When the (130) surface of orthorhombic niobium copper boride (Nb₃CuB₃) in Cmcm is calculated with r²SCAN, the E$_{vac}$ − E$_{F}$ is 4.36 eV.
We ran r²SCAN on the (101) surface of Pd5GaAs in P4/mmm and found that its E$_{vac}$ − E$_{F}$ is 4.45 eV.
When a (131)-oriented surface of Ac$_{2}$ThSc$_{3}$Bi$_{4}$Sb$_{2}$ in C2/m is calculated with r²SCAN, the E$_{vac}$ − E$_{F}$ is 3.57 eV.
We ran r2SCAN+rVV10 on the (10-13) surface of Ga2S in P63/mmc and found that its E$_{vac}$ − E$_{F}$ is 4.45 eV.
We ran r²SCAN on a (11$\bar{2}$0)-oriented surface of Pd$_{3}$Pb$_{2}$Sb in P6$_{3}$/mmc and found that its E$_{vac}$ − E$_{F}$ is 4.44 eV.
When a (211)-oriented surface of PtBe$_{2}$Al in Fm$\bar{3}$m is calculated with r²SCAN, the E$_{vac}$ − E$_{F}$ is 4.68 eV.
We ran r2SCAN+rVV10 on the (100) surface of InGa in P4/mmm and found that its E$_{vac}$ − E$_{F}$ is 4.11 eV.
When a (210)-oriented surface of NiCuAl$_{4}$ in P4/mmm (no spin) is calculated with r²SCAN, the E$_{vac}$ − E$_{F}$ is 4.30 eV.
We ran r2SCAN+rVV10 on a (30$\bar{3}$1)-oriented surface of AcIn$_{3}$ in P6$_{3}$/mmc and found that its E$_{vac}$ − E$_{F}$ is 3.49 eV.
When the (001) surface of YB2C2 in Pbam is calculated with r²SCAN, the E$_{vac}$ − E$_{F}$ is 2.89 eV.
When a (111)-oriented surface of BaTeF in P4/nmm is calculated with r²SCAN, the E$_{vac}$ − E$_{F}$ is 2.94 eV.
We ran r²SCAN on a (100)-oriented surface of TlS (thallium monosulfide) in Fm$\bar{3}$m and found that its E$_{vac}$ − E$_{F}$ is 4.83 eV.
When a (130)-oriented surface of HfTiO in Cmmm is calculated with r²SCAN, the E$_{vac}$ − E$_{F}$ is 3.50 eV.
When a (110)-oriented surface of CaIn$_{4}$Sn$_{4}$ in I4/mmm is calculated with r²SCAN, the E$_{vac}$ − E$_{F}$ is 4.32 eV.
When the (210) surface of Mg2Ga in Pnma is calculated with r²SCAN, the E$_{vac}$ − E$_{F}$ is 3.81 eV.
We ran r²SCAN on a (110)-oriented surface of WMo$_{2}$Tc$_{3}$Al in P4/mmm and found that its E$_{vac}$ − E$_{F}$ is 4.76 eV.